Simulation summary

scalar-relativistic CCSD(T) run on indium–hafnium neutral-atom pair in isolation, lowest-energy state found, zero impact parameter, as a function of c.m. collision energy (remark: not checked against measurements; lacks spin-orbit coupling, which matters here) finished: minimum internuclear distance at a collision energy of 30 eV = 1.534 Å, minimum internuclear distance at a collision energy of 100 eV = 1.228 Å
scalar-relativistic PBE0 run on isolated Mn⁰–Mn⁰ atom pair, lowest-energy state found, zero impact parameter, as a function of c.m. collision energy (remark: not checked against measurements) finished: minimum internuclear distance at a collision energy of 1 eV = 2.129 Å, minimum internuclear distance at a collision energy of 3 eV = 1.777 Å, minimum internuclear distance at a collision energy of 10 eV = 1.305 Å, minimum internuclear distance at a collision energy of 30 eV = 1.104 Å, minimum internuclear distance at a collision energy of 100 eV = 0.887 Å, minimum internuclear distance at a collision energy of 300 eV = 0.691 Å
scalar-relativistic ωB97M-V run on rhodium–palladium neutral-atom pair in isolation, lowest-energy state found, zero impact parameter, as a function of c.m. collision energy (remark: not checked against measurements) finished: minimum internuclear distance at a collision energy of 1000 eV = 0.696 Å, minimum internuclear distance at a collision energy of 3000 eV = 0.498 Å
scalar-relativistic r²SCAN run on aluminum–platinum neutral-atom pair in isolation, lowest-energy state found, zero impact parameter, as a function of c.m. collision energy (remark: not checked against measurements) finished: minimum internuclear distance at a collision energy of 300 eV = 0.796 Å, minimum internuclear distance at a collision energy of 1000 eV = 0.564 Å, minimum internuclear distance at a collision energy of 3000 eV = 0.3928 Å
scalar-relativistic CCSD(T) run on an isolated pair of neutral Ge and Se atoms, lowest electronic state found, head-on collision, by centre-of-mass energy (remark: not checked against measurements) finished: minimum internuclear distance at a collision energy of 1 eV = 1.644 Å, minimum internuclear distance at a collision energy of 3 eV = 1.593 Å, minimum internuclear distance at a collision energy of 10 eV = 1.470 Å, minimum internuclear distance at a collision energy of 30 eV = 1.284 Å, minimum internuclear distance at a collision energy of 100 eV = 1.029 Å, minimum internuclear distance at a collision energy of 300 eV = 0.808 Å
scalar-relativistic LDA run on beryllium–potassium neutral-atom pair in isolation, lowest-energy state found, zero impact parameter, as a function of c.m. collision energy (remark: not checked against measurements) finished: minimum internuclear distance at a collision energy of 1000 eV = 0.2755 Å, minimum internuclear distance at a collision energy of 3000 eV = 0.1516 Å
scalar-relativistic MP2 run on manganese–iron neutral-atom pair in isolation, lowest-energy state found, zero impact parameter, as a function of c.m. collision energy (remark: not checked against measurements; less sure, as one determinant describes the pair poorly; far from CCSD(T), as second order isn't enough) finished: minimum internuclear distance at a collision energy of 3 eV = 1.302 Å
scalar-relativistic r²SCAN run on oxygen–rhenium neutral-atom pair in isolation, lowest-energy state found, zero impact parameter, as a function of c.m. collision energy (remark: not checked against measurements) finished: minimum internuclear distance at a collision energy of 300 eV = 0.677 Å, minimum internuclear distance at a collision energy of 1000 eV = 0.4799 Å, minimum internuclear distance at a collision energy of 3000 eV = 0.3263 Å
scalar-relativistic PBE0 run on strontium–zirconium neutral-atom pair in isolation, lowest-energy state found, zero impact parameter, as a function of c.m. collision energy (remark: not checked against measurements) finished: minimum internuclear distance at a collision energy of 1 eV = 2.253 Å, minimum internuclear distance at a collision energy of 3 eV = 2.033 Å, minimum internuclear distance at a collision energy of 10 eV = 1.745 Å, minimum internuclear distance at a collision energy of 30 eV = 1.476 Å, minimum internuclear distance at a collision energy of 100 eV = 1.176 Å, minimum internuclear distance at a collision energy of 300 eV = 0.908 Å
scalar-relativistic LDA run on sodium–thallium neutral-atom pair in isolation, lowest-energy state found, zero impact parameter, as a function of c.m. collision energy (remark: not checked against measurements; lacks spin-orbit coupling, which matters here) finished: minimum internuclear distance at a collision energy of 1 eV = 2.124 Å, minimum internuclear distance at a collision energy of 3 eV = 1.905 Å, minimum internuclear distance at a collision energy of 10 eV = 1.597 Å, minimum internuclear distance at a collision energy of 30 eV = 1.315 Å, minimum internuclear distance at a collision energy of 100 eV = 1.033 Å
scalar-relativistic CCSD(T) run on krypton–lanthanum neutral-atom pair in isolation, lowest-energy state found, zero impact parameter, as a function of c.m. collision energy (remark: not checked against measurements) finished: minimum internuclear distance at a collision energy of 1 eV = 2.627 Å, minimum internuclear distance at a collision energy of 10 eV = 1.957 Å, minimum internuclear distance at a collision energy of 30 eV = 1.626 Å, minimum internuclear distance at a collision energy of 100 eV = 1.272 Å, minimum internuclear distance at a collision energy of 300 eV = 0.963 Å, minimum internuclear distance at a collision energy of 1000 eV = 0.697 Å
scalar-relativistic Hartree-Fock run on lithium–cobalt neutral-atom pair in isolation, lowest-energy state found, zero impact parameter, as a function of c.m. collision energy (remark: not checked against measurements) finished: minimum internuclear distance at a collision energy of 3 eV = 1.688 Å, minimum internuclear distance at a collision energy of 10 eV = 1.150 Å, minimum internuclear distance at a collision energy of 30 eV = 0.863 Å, minimum internuclear distance at a collision energy of 100 eV = 0.616 Å, minimum internuclear distance at a collision energy of 300 eV = 0.4179 Å, minimum internuclear distance at a collision energy of 1000 eV = 0.2604 Å
scalar-relativistic ωB97M-V run on selenium–rhodium neutral-atom pair in isolation, lowest-energy state found, zero impact parameter, as a function of c.m. collision energy (remark: not checked against measurements) finished: minimum internuclear distance at a collision energy of 1000 eV = 0.636 Å, minimum internuclear distance at a collision energy of 3000 eV = 0.4592 Å
scalar-relativistic LDA run on calcium–zinc neutral-atom pair in isolation, lowest-energy state found, zero impact parameter, as a function of c.m. collision energy (remark: not checked against measurements) finished: minimum internuclear distance at a collision energy of 1000 eV = 0.516 Å, minimum internuclear distance at a collision energy of 3000 eV = 0.3477 Å
scalar-relativistic ωB97M-V run on krypton–lead neutral-atom pair in isolation, lowest-energy state found, zero impact parameter, as a function of c.m. collision energy (remark: not checked against measurements; lacks spin-orbit coupling, which matters here) finished: minimum internuclear distance at a collision energy of 1 eV = 2.490 Å, minimum internuclear distance at a collision energy of 3 eV = 2.217 Å, minimum internuclear distance at a collision energy of 10 eV = 1.886 Å, minimum internuclear distance at a collision energy of 30 eV = 1.576 Å, minimum internuclear distance at a collision energy of 100 eV = 1.245 Å
scalar-relativistic LDA run on carbon–mercury neutral-atom pair in isolation, lowest-energy state found, zero impact parameter, as a function of c.m. collision energy (remark: not checked against measurements) finished: minimum internuclear distance at a collision energy of 1 eV = 1.581 Å, minimum internuclear distance at a collision energy of 3 eV = 1.487 Å, minimum internuclear distance at a collision energy of 10 eV = 1.317 Å, minimum internuclear distance at a collision energy of 30 eV = 1.113 Å, minimum internuclear distance at a collision energy of 100 eV = 0.871 Å, minimum internuclear distance at a collision energy of 300 eV = 0.664 Å